- substitutional B atom in the top layer of Ta(110), B displaced from the lattice site after relaxation: rev-vdW-DF2 height of B above the clean surface's top atoms -0.58 Å, displacement of B from the lattice site 0.94 Å, distance from B to the nearest Ta 2.33 Å, Bader charge of B -1.17 e, largest displacement of a host atom 0.09 Å
- amorphous SiO2 with 4.1 OH per nm², reaction [C2H3O2]* + Hf(NEtMe)4 → NEtMe* + [C2H3O2]Hf(NEtMe)3 (Hf(NEtMe)4 = tetrakis(ethylmethylamido)hafnium) at a full inhibitor layer of acetic acid (bound by AcOH + OH* → C2H3O2* + H2O; 3.4 per nm²), less one molecule per cell,, 1.45 nm² cell, gas at 10 Pa: transition-state theory on r²SCAN+rVV10 (remark: not checked against measurements; from a constrained structure, not a true saddle; one patch of a glass that a learned potential made; the slab has a lower form; with estimated vibrations) log10 of the prefactor of the reaction from the adsorbed state in s⁻¹ (250 °C) 13.1, log10 of the rate constant of the reaction from the adsorbed state in s⁻¹ (250 °C) 6.8
- substitutional fluorine impurity (F_O) in an amorphous oxide of In and Ga in the atomic ratio 1:1, charge -1, as a fluoride ion, with two electrons trapped near it, with F bonded to Ga at 1.85 Å, In at 2.26 Å: r2SCAN (remark: a learned potential made the glass; in a larger cell the conduction band may take its electrons) highest harmonic wavenumber of the defect's atoms, with the host held 478 cm-1, Bader charge of that F -0.80 e
- electron-impact ion-pair formation from gas-phase RhH(PF3) giving Rh(PF3)⁺ and H⁻: CCSD(T)//ωB97X-D3(BJ) (remark: not checked against measurements) thermochemical threshold energy at 0 K 10.02 eV
- clean (110)-oriented NiAl surface, intact adsorbed AlCl3, θ = 1.08 nm⁻²: r²SCAN on r²SCAN+rVV10 geometries work function with the adsorbate 5.42 eV
- wurtzite AlN with Sc on 16.7% of the cation sites, (0001) film at +2% biaxial strain, one quasi-random Al40Sc8N48 cell, single domain: r²SCAN+rVV10 (remark: not checked against measurements) piezoelectric constant d33,f of a clamped film (along its normal) 11.08 pm/V
- monoclinic Hf0.25Zr0.75O2, space group P21/c, doped with strontium (3.12% of cation sites) and containing 1.56% compensating oxygen vacancies, σ = 0, single SQS configuration, Zr24Hf7SrO63: r²SCAN+rVV10 mean Born effective charge of Sr 2.68 e, mean Born effective charge of Zr 5.24 e, mean Born effective charge of Hf 5.21 e, mean Born effective charge of O -2.62 e
- amorphous In-Ga-Zn oxide (In:Ga:Zn = 4:2:3), O atom (bonded to 3 In and 1 Zn; to 2 In and 1 Zn without the defect; 3.45 Å from the defect) at an O vacancy (charge +2; the missing O was bonded to 2 In and 1 Zn; nearest metals Zn at 2.0 Å, In at 2.4 Å, In at 2.6 Å, In at 3.1 Å and Zn at 3.1 Å): HSE06 on r²SCAN geometries (remark: such values missed their lab check; a learned potential made the glass) quadrupole coupling C_Q of ¹⁷O -2.91 MHz
- amorphous In-Ga-Zn-O (In:Ga:Zn = 1:3:6), O atom (bonded to 1 Ga and 2 Zn; 3.07 Å from the defect) at an O vacancy holding two H (charge +2; as one H on metal and a hydroxyl; the missing O was bonded to 1 Ga and 3 Zn; nearest metals Ga at 1.8 Å, Zn at 2.1 Å, Zn at 2.3 Å, Zn at 2.8 Å and Zn at 3.3 Å): LAK on r²SCAN geometries (remark: such values missed their lab check; a learned potential made the glass; the structure isn't a minimum in HSE06) quadrupole coupling C_Q of ¹⁷O 3.77 MHz
- interstitially incorporated N2 molecule in amorphous InGaZnO4 prepared by melt quenching at 270 K/ps, charge 0, incorporated as molecular N2, both N ends free of metal bonds: r2SCAN (remark: a learned potential made the glass) N-N bond length 1.095 Å, highest harmonic wavenumber of the defect's atoms, with the host held 2379 cm-1, mean Bader charge of that N -0.05 e
- O vacancy in the vicinity of the a-InGaZn4O7/a-HfO2 interface, 6.6 Å into the amorphous InGaZn4O7 from interface 2, total charge +2, reaction: H in the O vacancy + H on a nearby anion → the vacancy + H2: HISS + transition-state theory with a kT/h prefactor (remark: one path at one site in one model; not checked against measurements) log10 of the zero-point-corrected forward rate per second (at 125 °C) -8.7, log10 of the zero-point-corrected forward rate per second (at 400 °C) 0.4, log10 of the zero-point-corrected reverse rate per second (at 125 °C) 1.8, log10 of the zero-point-corrected reverse rate per second (at 400 °C) 6.6
- gas-phase reaction Ge(NMe2)3(OiPr) → Ge(NMe2)3 + OiPr: PBE0-D3(BJ) (remark: not checked against measurements) bond dissociation enthalpy at 298 K 359.2 kJ/mol, reaction entropy at 298 K and 1 bar 195 J/(mol K)
- clean Si(001)-(2×1) under +3.0% biaxial strain, reaction Al (adatom) + Si (top layer) → Al (top layer) + Si (adatom) (an adatom's exchange into the top layer), surface supercell of 2.51 nm²: transition-state theory on r²SCAN+rVV10 (remark: not checked against measurements; a bare dimer is flat rather than buckled in some state; its electronic state is in doubt; on this stretched face a flat dimer may be lower) log10 of the rate constant of crossing the barrier in s⁻¹ (400 °C) 5.0, log10 of the rate constant of crossing the barrier in s⁻¹ (600 °C) 6.8, log10 of the rate constant of crossing the barrier in s⁻¹ (800 °C) 8.0, log10 of the rate constant of crossing the barrier in s⁻¹ (1000 °C) 8.8
- amorphous InZnO_x (In/Zn = 1/1), In atom (with a share of the trapped electrons; neighbours O at 2.14, 2.17, 2.28, 2.28 and 2.43 Å; nearest metal Zn at 2.78 Å; 1.8 Å from the defect) at an O vacancy (charge 0; the missing O was bonded to 2 In and 1 Zn; nearest metals In at 1.7 Å, Zn at 1.7 Å, In at 1.8 Å, Zn at 3.4 Å and Zn at 3.5 Å): r²SCAN ΔSCF (remark: not checked against measurements; a learned potential made the glass) core-level In 3d binding-energy shift (relative to its element's mean in the defect-free film) -0.01 eV
- oxygen–cesium neutral-atom pair in isolation, lowest-energy state found, with respect to the isolated atoms: scalar-relativistic r²SCAN (remark: not checked against measurements) interaction energy (0.2 Å apart) 7989.1 eV, interaction energy (0.25 Å apart) 4921.2 eV, interaction energy (0.3 Å apart) 3252.0 eV, interaction energy (0.35 Å apart) 2267.6 eV, interaction energy (0.4 Å apart) 1626.4 eV, interaction energy (0.45 Å apart) 1180.0 eV
- vacancy on an inner site of N in free-standing monolayer MoSi2N4: HSE06 most stable charge with Fermi level in mid gap 0.00 e, highest stable charge 1 e, lowest stable charge -1 e